At the r2SCAN ΔSCF level, a pair made of a Mo atom occupying a W lattice site and an interstitial H atom (Mo_W–H_i) in 2H-WSe2 (2H polytype, at the measured lattice, charge +1, atom: Se with 2 W at 2.52 Å and 1 Mo at 2.53 Å, 2.5 Å from the defect) (remark: such values missed their lab check, which had only other elements) shows a ΔE_B(Se 3d) relative to the perfect crystal of 0.36 eV, an initial-state contribution to the Se 3d core-level shift relative to the perfect crystal of 0.41 eV and a core-hole screening component of the selenium 3d XPS chemical shift vs. the defect-free crystal of -0.05 eV.